DFT results

hydroxylated monoclinic ZrO2(-111) surface (4.5 bridging OH/nm²), surface Zr atom (bonded to 6 O, and to O of the adsorbate; 1.2 Å below the adsorbate-free surface's top heavy atom) beside adsorbed atomic O, coverage 0.75 per nm² by HSE06 ΔSCF on r2SCAN+rVV10 geometries (remark: its lab check passed, but had no case like this; its calibration, in a metal, may not carry over; a bond of the surface opens; less sure for a transition metal in a compound) => core-level Zr 3d5/2 binding energy (from the vacuum level of the adsorbate-free surface, calibrated to one measured line) 186.67 eV